Calculated properties

| Formula | Space group | Case | Functional | Remark | ²⁹Si isotropic hf coupling (Axx + Ayy + Azz)/3 [MHz] | ²⁹Si anisotropic HFCC A_aniso (A∥ = A_iso + 2A_aniso) [MHz] |
|---|---|---|---|---|---|---|
| diamond cubic Si | Fd-3m | substitutional vanadium, charge -1, spin 1, about Td symmetry, nucleus: Si with 4 Si at 2.35 to 2.36 Å, 5.95 Å from the atom with the most spin, mean of 12 alike | r²SCAN on HSE06 geometries | the isotropic part lacks core polarization | 2.11 | 0.12 |
| 4H-SiC | - | native C interstitial (C_i), 4H polytype, charge +1, spin 1/2, about C1 symmetry, nucleus: Si with 4 C at 1.82 to 1.87 Å, 1.82 Å from the atom with the most spin | HSE06 | the isotropic part lacks core polarization | -26.0 | -3.68 |
| beta-Si3N4 | - | O in an interstitial position (O_i), charge +1, spin 1/2, about C1 symmetry, nucleus: Si with 4 N at 1.69 to 1.80 Å, 1.8 Å from the atom with the most spin, the higher in isotropic coupling's size of 2 such | r²SCAN on HSE06 geometries | the isotropic part lacks core polarization | 19.7 | -0.29 |